Calculated properties

We ran DFT (r2SCAN) on a Zn atom (bonded to 6 O; to 5 O without the defect; 3.12 Å from the defect) at an O vacancy holding one H (charge -1; as H on metal; the missing O was bonded to 1 In, 1 Ga and 2 Zn; nearest metals Zn at 1.9 Å, Zn at 2.1 Å, In at 2.7 Å, Ga at 2.7 Å and Zn at 3.1 Å) in a-InGaZnO₄ (remark: not checked against measurements; a learned potential made the glass; metals trap two of the electrons, and in HSE06 such forms are almost never as stable as charge +1; without the cell's charged background, about 0.2 eV higher per unit of positive charge; with the core hole its sign may differ) and found that its initial-state Zn 1s binding-energy shift (relative to its element's mean in the defect-free film) is -0.89 eV and its initial-state Zn 1s binding-energy shift (relative to the same atom without the defect) is -0.35 eV.